Simulation summary

| Formula | Space group | Case | Theory | Result | observed |
|---|---|---|---|---|---|
| honeycomb Li3Co2SbO6 | - | - | r2SCAN+U | density 5.14 g/cm³; energy above competing phases -22 meV/atom | - |
| LaSn3 (lanthanum tristannide) | P63/mmc, no. 194 | - | DFT (PBE) | density 7.26 g/cm³; energy above competing phases 54 meV/atom; cohesive energy 3.95 eV/atom; states at Fermi level 0.74 per eV per atom | - |
| Hg8IBr | R3m | - | optB86b-vdW | density 10.12 g/cm³; energy above competing phases 59 meV/atom; states at Fermi level 0.09 per eV per atom | - |
| VMnRuGe | F-43m, no. 216 | - | DFT (r2SCAN) | density 9.27 g/cm³; cohesive energy 4.81 eV/atom; states at Fermi level 0.14 per eV per atom | - |
| NaCl | C2/m | - | DFT (r2SCAN) | density 1.54 g/cm³; energy above competing phases 73 meV/atom; cohesive energy 3.21 eV/atom | NaCl (Fm-3m): cohesive energy = 153 kcal/mol; NaCl (halite, Fm-3m): density = 2.16 g/cm³ (298 K) |
| Cu2PtCl4F2 | C2/m, no. 12 | - | r2SCAN+rVV10 | density 4.58 g/cm³; energy above competing phases 72 meV/atom; cohesive energy 3.39 eV/atom | - |
| PtUO4 | P21/c, no. 14 | - | DFT (r2SCAN) | density 9.89 g/cm³; energy above competing phases 62 meV/atom; cohesive energy 6.01 eV/atom | - |
| PmIr2P2 | P4/nmm, no. 129 | - | DFT (r2SCAN) | density 11.95 g/cm³; energy above competing phases -59 meV/atom; states at Fermi level 0.29 per eV per atom | - |
| Pb3O2(SO4) | P21/m | - | r2SCAN+rVV10 | density 7.55 g/cm³; energy above competing phases 23 meV/atom; cohesive energy 4.43 eV/atom | density = 7.7 g/cm³ (α, measured density) |
| Tb3Os | I-42m, no. 121 | without spin polarization | DFT (r2SCAN) | density 10.69 g/cm³; states at Fermi level 0.914 per eV per atom | - |
| Zr3Pt2Al | Fd-3m, no. 227 | - | DFT (r2SCAN) | density 10.17 g/cm³; energy above competing phases 62 meV/atom; cohesive energy 6.27 eV/atom; states at Fermi level 0.78 per eV per atom | - |
| RbKAuAs | P21/m, no. 11 | - | r2SCAN+rVV10 | density 5.45 g/cm³; energy above competing phases 2 meV/atom; cohesive energy 2.75 eV/atom | - |
| Co3(BO3)2 (cobalt orthoborate) | C2, no. 5 | - | r2SCAN+U | density 4.34 g/cm³; energy above competing phases 67 meV/atom | - |
| YFeI | P63/mmc, no. 194 | - | r2SCAN+rVV10 | density 5.71 g/cm³; energy above competing phases 82 meV/atom; cohesive energy 4.26 eV/atom; states at Fermi level 0.36 per eV per atom | - |
| Ta2BS2 | P-3m1, no. 164 | - | DFT (r2SCAN) | density 8.47 g/cm³; energy above competing phases 45 meV/atom; cohesive energy 6.66 eV/atom; states at Fermi level 0.26 per eV per atom | - |
| GdCu3Fe4O12 | Im-3, no. 204 | - | r2SCAN+U | density 6.30 g/cm³; energy above competing phases 24 meV/atom | - |
| Li2IrSn | F-43m, no. 216 | - | DFT (PBE) | density 8.70 g/cm³; energy above competing phases -70 meV/atom; cohesive energy 3.83 eV/atom; states at Fermi level 0.39 per eV per atom | - |
| KSmSe4 | P4/nbm, no. 125 | - | DFT (PBE) | density 4.94 g/cm³; energy above competing phases 1 meV/atom | - |
| LiBe2MoO4 | P2/c, no. 13 | - | r2SCAN+U | density 4.60 g/cm³; energy above competing phases 121 meV/atom | - |
| Nb2PtC | P63/mmc, no. 194 | - | DFT (r2SCAN) | density 11.39 g/cm³; energy above competing phases 111 meV/atom; cohesive energy 7.14 eV/atom; states at Fermi level 0.77 per eV per atom | - |
| Cr3CN2 | R-3m, no. 166 | - | DFT (PBE) | density 6.68 g/cm³; energy above competing phases 55 meV/atom; cohesive energy 5.46 eV/atom; states at Fermi level 0.70 per eV per atom | - |
| GdAg2In | Fm-3m, no. 225 | - | DFT (r2SCAN) | density 9.47 g/cm³; energy above competing phases -20 meV/atom; cohesive energy 3.42 eV/atom; states at Fermi level 0.33 per eV per atom | - |
| SiAsH | R-3, no. 148 | - | DFT (r2SCAN) | density 3.20 g/cm³; cohesive energy 3.33 eV/atom | - |
| Na2BaCdBi2 | Pmc21, no. 26 | - | r2SCAN+rVV10 | density 6.09 g/cm³; energy above competing phases -19 meV/atom; cohesive energy 2.49 eV/atom; states at Fermi level 0.00 per eV per atom | - |